| Formula | Theory | Mo-N separation at the saddle point for the dissociating bond [Å] | ν_imag of the transition state (magnitude, slab frozen) [1/cm] | net adsorbate charge at the transition state from Bader analysis [e] | ZPE correction to E_a,fwd [eV] |
|---|---|---|---|---|---|
| the reaction Mo((CH3)3CN)(N(CH3)2)* → Mo((CH3)3CN)* + N(CH3)2* on Mo(110) | rev-vdW-DF2 | 2.72 | 65 | -1.11 | -0.04 |
| dissociation step Mo(NH)(CO)(ad) → Mo(CO)(ad) + NH(ad) on β-Mo₂N(001) with mixed Mo/N termination | rev-vdW-DF2 | 3.12 | 261 | -1.17 | -0.06 |